Simulation summary

Formula, Symmetry, Theory, Remark, ΔE_mix vs. Cmcm Sn2Te and Cmcm Ge2Te [meV/atom]
SnGeTe, P21/m, DFT (LDA), doubtful: it includes the strain energy of another functional's geometry, 56.08